Formula & Space group & System & Method & Remark & Result \\
\hline
NiSi & Pnma & fluorine displaced off-center from the nickel lattice site & DFT-r2SCAN & - & relaxation volume (192-site supercell) 5.1 Å³; distance from the defect atom to the nearest Si atom 1.81 Å; displacement of the F defect atom from the center of its site 1.05 Å; Bader charge of the F defect atom -1.00 e \\
RuAl & Pm-3m & Mn on Ru's site & DFT-r2SCAN & - & relaxation volume (216-site supercell) 1.6 Å³; distance from the defect atom to the nearest Al atom 2.67 Å; Bader charge of the Mn defect atom 0.13 e; local magnetic moment of the Mn defect atom along the cell's 3.40 μB \\
diamond (C) & - & Si_C–V_C pair, minimum-energy configuration at every charge state & DFT-HSE06 & - & relaxation volume (charge 0) 3.2 Å³; slope of the formation energy with tensile biaxial strain in the (001) plane (charge 0) -164 meV/%; slope of the formation energy with tensile strain under uniaxial stress along [110] (charge 0, minimum over orientations) -222 meV/%; slope of the formation energy with tensile strain under uniaxial stress along [110] (charge 0, maximum over orientations) 60 meV/% \\
cubic Y2O3 & Ia-3 & Cl_i center, most stable configuration on the diffusion path & DFT-HSE06 & a rival form or path lies close; not checked against measurements & relaxation volume (charge -1, Fermi level at the valence band top) 18.8 Å³; relaxation volume (charge -1, Fermi level at the conduction band bottom) 14.2 Å³ \\
quartz (SiO2) & P3221 & B_Si–C_Si pair, minimum-energy configuration at every charge state & DFT-r2SCAN & the pair may not be bound; not checked against measurements & relaxation volume (charge -1, Fermi level at the valence band top) -42.1 Å³; relaxation volume (charge -1, Fermi level at the conduction band bottom) -57.0 Å³; slope of the formation energy with tensile biaxial strain in the (001) plane (charge -1, Fermi level at the valence band top) 155 meV/%; slope of the formation energy with tensile strain under uniaxial stress along [100] (charge -1, Fermi level at the valence band top, minimum over orientations) 37 meV/%; slope of the formation energy with tensile strain under uniaxial stress along [100] (charge -1, Fermi level at the valence band top, maximum over orientations) 95 meV/% \\
face-centered cubic Ir & - & S_Ir center & RPBE & the same calculation in PBEsol missed its lab check & relaxation volume 2.4 Å³; slope of the formation energy with tensile biaxial strain in the (111) plane -76 meV/%; slope of the formation energy with tensile strain under uniaxial stress along [100] (minimum over orientations) -37 meV/%; slope of the formation energy with tensile strain under uniaxial stress along [100] (maximum over orientations) -15 meV/% \\
ordered Hf0.5Zr0.5O2 & Pc & H_i–O_i pair, ordered phase of the alloy, minimum-energy defect configuration at each q & DFT-r2SCAN & not checked against measurements & relaxation volume (charge -3, Fermi level at the valence band top) 11.4 Å³; relaxation volume (charge -3, Fermi level at the conduction band bottom) 5.2 Å³; slope of the formation energy with tensile biaxial strain in the (001) plane (charge -3, Fermi level at the valence band top) -74 meV/%; slope of the formation energy with tensile strain under uniaxial stress along [100] (charge -3, Fermi level at the valence band top) 70 meV/% \\
c-Si & - & Si_i center, minimum-energy configuration at every charge state & DD-r2SCAN & - & relaxation volume (charge +2, Fermi level at the valence band top) 12.1 Å³; relaxation volume (charge +2, Fermi level at the conduction band bottom) 6.6 Å³; slope of the formation energy with tensile biaxial strain in the (001) plane (charge +2, Fermi level at the valence band top) -94 meV/%; slope of the formation energy with tensile strain under uniaxial stress along [110] (charge +2, Fermi level at the valence band top) -44 meV/% \\